First-principles data

the gas-phase dissociative electron attachment e⁻ + AlMe(NHtBu) → AlMe + NHtBu⁻ was studied in CCSD(T)//ωB97X-D3(BJ) (remark: not checked against measurements), where its reaction threshold energy from thermochemistry at 0 K equals 1.89 eV.
the gas-phase ion-pair formation e⁻ + InMeF2 → InMeF⁺ + F⁻ + e⁻ was studied in ωB97M-V//ωB97X-D3(BJ) (remark: not checked against measurements), where its reaction threshold energy from thermochemistry at 0 K equals 8.61 eV.
the gas-phase dissociative ionization e⁻ + Mo(OEt) → Mo + OEt⁺ (rearranged) + 2 e⁻ was studied in B2GP-PLYP-D3(BJ)//ωB97X-D3(BJ) (remark: not checked against measurements), where its reaction threshold energy from thermochemistry at 0 K equals 9.43 eV.
Within r2SCAN-D4//ωB97X-D3(BJ), the gas-phase dissociative electron attachment e⁻ + GaMePh → GaPh⁻ + CH3 (remark: not checked against measurements) is found to have a reaction threshold energy from thermochemistry at 0 K of 0.98 eV.
the ionizing electron–MnH(CO)₃ collision producing MnH(CO)₂ + CO⁺ + 2e in the gas phase was studied in B2GP-PLYP-D3(BJ)//ωB97X-D3(BJ) (remark: not checked against measurements; a ground state's spin is unsure; spin-contaminated), where its reaction threshold energy from thermochemistry at 0 K equals 15.37 eV.
Within r2SCAN-D4//ωB97X-D3(BJ), the gas-phase dissociative electron attachment e⁻ + CF2=CH → CF2 + CH⁻ (parent molecule: 2,2-difluorovinyl radical) (remark: not checked against measurements) is found to have a reaction threshold energy from thermochemistry at 0 K of 3.84 eV.
Within CCSD(T)//ωB97X-D3(BJ), the gas-phase dissociative ionization e⁻ + OEt → MeCHO⁺ + H + 2 e⁻ (parent molecule: ethoxyl radical) (remark: not checked against measurements; a structure keeps a stray imaginary mode) is found to have a reaction threshold energy from thermochemistry at 0 K of 10.84 eV.
Within r2SCAN-D4//ωB97X-D3(BJ), the gas-phase ion-pair formation e⁻ + MoMeF → MoF⁺ + CH3⁻ + e⁻ (remark: not checked against measurements) is found to have a reaction threshold energy from thermochemistry at 0 K of 10.70 eV.
Within CCSD(T)//ωB97X-D3(BJ), the gas-phase dissociative electron attachment e⁻ + SiH3(CH2SiMe3) → SiH2(CH2SiMe3) + H⁻ (remark: not checked against measurements) is found to have a reaction threshold energy from thermochemistry at 0 K of 3.18 eV.
the electron-induced loss of a singly charged chlorine cation from gas-phase NiCl₂(AsH₃) leaving neutral NiCl(AsH₃) and 2 free electrons was studied in B2GP-PLYP-D3(BJ)//ωB97X-D3(BJ) (remark: not checked against measurements; the double hybrid and the other functionals disagree), where its reaction threshold energy from thermochemistry at 0 K equals 15.26 eV.
Within PBE0-D3(BJ)//ωB97X-D3(BJ), gas-phase negative ion formation via e⁻ + TeI₃ → TeI₂⁻ + I (remark: not checked against measurements) is found to have a reaction threshold energy from thermochemistry at 0 K of -1.89 eV.
the gas-phase dissociative ionization e⁻ + HfCp2Me → HfCpMe⁺ + Cp + 2 e⁻ was studied in B2GP-PLYP-D3(BJ)//ωB97X-D3(BJ) (remark: not checked against measurements), where its reaction threshold energy from thermochemistry at 0 K equals 10.87 eV.
Within PBE0-D3(BJ)//ωB97X-D3(BJ), Cl⁻ formation from gaseous SnCl(NH₂) by electron-induced ion-pair dissociation, leaving Sn(NH₂)⁺ (remark: not checked against measurements) is found to have a reaction threshold energy from thermochemistry at 0 K of 7.20 eV.
the gas-phase dissociative ionization e⁻ + AlMe2(OH2) → AlMe(OH2)⁺ + CH3 + 2 e⁻ was studied in PBE0-D3(BJ)//ωB97X-D3(BJ) (remark: not checked against measurements), where its reaction threshold energy from thermochemistry at 0 K equals 8.60 eV.
Within B2GP-PLYP-D3(BJ)//ωB97X-D3(BJ), the gas-phase dissociative electron attachment e⁻ + Nb(O)Me → NbO + CH3⁻ (remark: not checked against measurements) is found to have a reaction threshold energy from thermochemistry at 0 K of 2.61 eV.
Within PBE0-D3(BJ)//ωB97X-D3(BJ), the gas-phase dissociative electron attachment e⁻ + BMe(NH2)2 → B(NH2)2 + CH3⁻ (remark: not checked against measurements) is found to have a reaction threshold energy from thermochemistry at 0 K of 4.41 eV.
Within r2SCAN-D4//ωB97X-D3(BJ), the gas-phase dissociative ionization e⁻ + Ru(allyl)I(CO)2 → RuI(CO)2⁺ + allyl + 2 e⁻ (remark: not checked against measurements) is found to have a reaction threshold energy from thermochemistry at 0 K of 10.74 eV.
dissociative electron ionisation of an isolated MoFCl₃ molecule into MoFCl₂⁺, atomic chlorine and 2 outgoing electrons was studied in ωB97M-V//ωB97X-D3(BJ) (remark: not checked against measurements), where its reaction threshold energy from thermochemistry at 0 K equals 12.47 eV.
the gas-phase dissociative ionization e⁻ + ZnMeCl → ZnMe⁺ + Cl + 2 e⁻ was studied in CCSD(T)//ωB97X-D3(BJ) (remark: not checked against measurements), where its reaction threshold energy from thermochemistry at 0 K equals 11.98 eV.
the gas-phase dissociative electron attachment e⁻ + InH(OiPr) → InH⁻ + OiPr was studied in PBE0-D3(BJ)//ωB97X-D3(BJ) (remark: not checked against measurements), where its reaction threshold energy from thermochemistry at 0 K equals 1.47 eV.
Within PBE0-D3(BJ)//ωB97X-D3(BJ), the gas-phase dissociative electron attachment e⁻ + SiHMe3 → SiHMe2⁻ + CH3 (remark: not checked against measurements) is found to have a reaction threshold energy from thermochemistry at 0 K of 2.93 eV.
Within PBE0-D3(BJ)//ωB97X-D3(BJ), the gas-phase dissociative electron attachment e⁻ + LaHEt2 → LaEt2⁻ (rearranged) + H (remark: not checked against measurements) is found to have a reaction threshold energy from thermochemistry at 0 K of 2.37 eV.
Within PBE0-D3(BJ)//ωB97X-D3(BJ), the gas-phase dissociative ionization e⁻ + BuPO3H2 → CH2CH2P(O)(OH)2 + C2H5⁺ + 2 e⁻ (parent molecule: butylphosphonic acid) (remark: not checked against measurements) is found to have a reaction threshold energy from thermochemistry at 0 K of 11.77 eV.
Within CCSD(T)//ωB97X-D3(BJ), the ionizing electron–GaCl₂(NH₃) collision producing GaCl₂ + NH₃⁺ + 2e in the gas phase (remark: not checked against measurements) is found to have a reaction threshold energy from thermochemistry at 0 K of 11.08 eV.